Calculated properties

MACE-MPA-0 (machine-learned potential) predicts that Al2InGa5As8 (space group Cm) has a heat of formation of -0.4 eV per atom.
PBE gives VMnO$_4$ (space group Cmmm) a magnetization M of 0.6 μ_B/atom.
r2SCAN gives ordered Al$_{0.5}$In$_{0.5}$N (space group P$\bar{4}$m2) an average volume per atom of 13 A^3/atom.
PBEsol gives a neutral In vacancy (next to 2 As and 2 P) in In2Ga4PAs5 (space group Pmm2) (24-atom cell) an average outward displacement of the defect's nearest neighbors of -0.267 Å and a largest displacement magnitude among host-lattice atoms of 0.349 Å.
PBEsol predicts that SnPb$_2$Se$_3$ (11$\bar{2}$0) (space group P$\bar{3}$m1) (film thickness 8.5 Å) has a γ$_{surf}$ of 0.3 J/m².
r2SCAN gives ordered Zn$_{0.5}$Cd$_{0.5}$Te (space group P$\bar{4}$m2) a highest Gamma-point phonon wavenumber of the calculated cell of 168.9 cm⁻¹ and a ΔH$_{mix}$ relative to CdTe (F$\bar{4}$3m) and ZnTe (F$\bar{4}$3m) of 13.07 meV atom⁻¹.
PBEsol predicts that ZnGeO3 (space group Cm) has a mean Zn–neighbor distance (4 nearest neighbors) of 1.983 Å.
MACE-MPA-0 (machine-learned potential) predicts that NbTaAsP (11$\bar{2}$0) (space group P3m1) (film thickness 5.1 Å) has a γ$_{surf}$ of 1.7 J/m².